First-principles data

| compound | case | method | remark | core-level O 1s binding energy (from the vacuum level of the adsorbate-free surface, calibrated to one measured line) [eV] | core-level O 1s binding-energy shift (relative to the substrate's own line) [eV] | initial-state part of the O 1s shift (relative to the substrate's own line) [eV] | final-state (screening) part of the O 1s shift (relative to the substrate's own line) [eV] |
|---|---|---|---|---|---|---|---|
| bare α-Al2O3(0001) | O atom (in C2F3O2; bonded to C, and to Al of the surface) of reacted CF3COOH (split into C2F3O2 (on Al) and H (on O)), coverage 0.73 per nm² | r2SCAN ΔSCF on r2SCAN+rVV10 geometries | its lab check passed, but had no case like this; other products may be lower | 537.71 | 2.38 | 1.66 | 0.72 |